Calculated properties

Crystal, Space group, System, Theory, Remark, Computed bandgap [eV]
Ca5CdNiSe7, No. 160, -, HSE06, -, 2.2
InGeRuO6, No. 163, -, HSE06, -, 2.4
Si3ON3Cl, No. 14, ISPIN = 1, r2SCAN+rVV10, -, 4.7
AcBiThO6, Imm2, -, HSE06, -, 0.9
AlOBr, No. 29, -, G0W0 with spin-orbit coupling, -, 6.0
MgZnSb2, P4/nmm, -, r2SCAN+rVV10, -, 0.0
AlO(NO3), P61, start: r²SCAN, GW (G₀W₀@r2SCAN), -, 7.8
Cs2ErInBr6, No. 14, -, HSEsol, 4f levels left out, 3.8